1. Ba2AgSi3 in Fddd, Ag vacancy, in the growth that favours it most: r2SCAN with HSE06 band edges formation energy in the 0 charge state with the Fermi level at the valence band maximum 0.52 eV, formation energy in the -1 charge state with the Fermi level at the valence band maximum 0.52 eV
2. BaSrRhCu in R3m: r2SCAN+rVV10 geometric thickness of one layer (without vdW radii) 3.88 Å, strain ε of the layer when freed from the bulk 0.9 %, bulk interlayer spacing 8.07 Å, closest atomic contact between neighboring layers 4.78 Å